Calculated properties

DLPNO-CCSD(T)/CBS//B3LYP-D4 plus ωB97M-V/SMD solvation gives the reaction of H3O⁺(aq) with the SiO2 model cluster Si(OSiH3)(OH)2-OSiH3 that hydrolyzes the Si–O bond (A-type (associative) path, +1 explicit H2O, 1 M etchant) (remark: this method missed its lab check; with so few waters the barrier may be far off) a ΔG‡(25 °C, largest rise from reactants or any earlier minimum) of 83.4 kJ mol⁻¹ and a base-10 logarithm of the per-bond Eyring rate in s⁻¹ at 25 °C and an etchant concentration of 1 mol L⁻¹ of -1.8. r2SCAN-D4/SMD//B3LYP-D4 predicts that the aqueous cleavage of the Si-O bond of SiH(SiH3)2-OH (a cluster model of silicon) by acid hydrolysis with H3O⁺ (3 additional explicit water molecules, 1 M etchant, associative mechanism) (remark: this method missed its lab check; probably too high, as the hydronium must stay beside the bond) has a ΔG‡(25 °C, largest rise from reactants or any earlier minimum) of 55.6 kJ mol⁻¹ and a base-10 logarithm of the per-bond Eyring rate in s⁻¹ at 25 °C and an etchant concentration of 1 mol L⁻¹ of 3.1. PBE0-D3(BJ)/SMD//B3LYP-D4 predicts that Al-O bond breaking by H2O2(aq), without O-O scission, in Al2O3 modeled as an Al(OH)F(H2O)-OAl(OH)2(H2O) cluster (microsolvated by 3 extra waters, 1 mol/L etchant, metal binds the entering ligand first) (remark: this method missed its lab check; the metal has fewer neighbors than in many solids, so may react far more easily than its film; the metal may hold too few waters; ωB97M-V's barriers on metals are below measured ones; forms with a further bridge, which can be much lower, were left out) has a ΔG‡(25 °C, largest rise from reactants or any earlier minimum) of 45.0 kJ mol⁻¹ and a base-10 logarithm of the per-bond Eyring rate in s⁻¹ at 25 °C and an etchant concentration of 1 mol L⁻¹ of 4.9. PBE0-D3(BJ)/SMD//B3LYP-D4 predicts that the aqueous oxidation of the Ge-Ge bond of GeH2(GeH3)-GeH3 (a cluster model of germanium) by Br2 (3 further explicit waters, etchant at 1 mol/L, one-step oxidation) (remark: this method missed its lab check; ωB97M-V's barriers for Ge and SiGe are far above those from measured etch rates) has a ΔG‡(25 °C, largest rise from reactants or any earlier minimum) of 69.9 kJ mol⁻¹ and a base-10 logarithm of the per-bond Eyring rate in s⁻¹ at 25 °C and an etchant concentration of 1 mol L⁻¹ of 0.6. ωB97M-V/C-PCM//B3LYP-D4 gives the aqueous cleavage of the Si-O bond of SiH(CH3)2-OSiH3 (a cluster model of a silylated oxide or low-k film) by HF with H3O⁺ (3 further explicit waters, etchant at 1 mol/L, its parts already together, direct path with no adduct) (remark: this method missed its lab check) a ΔG‡(25 °C, largest rise from reactants or any earlier minimum) of 90.8 kJ mol⁻¹ and a log10 of the per-bond transition state theory rate in s⁻¹ at 25 °C with 1 M preformed etchant complex of -3.1. PBE0-D3(BJ)/SMD//B3LYP-D4 predicts that the aqueous cleavage of the Si-O bond of SiF3-OAl(OH)3⁻ (a cluster model of a silicate of Al) by water (associative route in pure H₂O, 3 explicit waters in addition to the reactants) (remark: this method missed its lab check; the metal has fewer neighbors than in many solids, so may react far more easily than its film; the metal may hold too few waters; forms with a further bridge, which can be much lower, were left out) has a ΔG‡(25 °C, largest rise from reactants or any earlier minimum) of 51.5 kJ mol⁻¹ and a decadic logarithm of the Eyring–Polanyi rate per bond in s⁻¹ at 25 °C in neat water of 3.8. LC-ωPBE-D3(BJ)/SMD//B3LYP-D4 predicts that the aqueous cleavage of the Si-O bond of SiF-O at a corner of the cube Si8O12, whose other corners bear H (a cluster model of SiO2) by water (associative route in pure H₂O, 3 explicit waters in addition to the reactants) (remark: this method missed its lab check) has a ΔG‡(25 °C, largest rise from reactants or any earlier minimum) of 63.2 kJ mol⁻¹ and a decadic logarithm of the Eyring–Polanyi rate per bond in s⁻¹ at 25 °C in neat water of 1.7. PBE0-D3(BJ)/SMD//B3LYP-D4 predicts that the aqueous cleavage of the Si-Si bond of SiF2-Si on an edge of a ten-atom cage cut from silicon and capped with H, as on a (100) face (a cluster model of silicon) by NH2O⁻ (3 further explicit waters, etchant at 1 mol/L, associative path) (remark: this method missed its lab check) has a ΔG‡(25 °C, largest rise from reactants or any earlier minimum) of 34.4 kJ mol⁻¹ and a base-10 logarithm of the per-bond Eyring rate in s⁻¹ at 25 °C and an etchant concentration of 1 mol L⁻¹ of 6.8.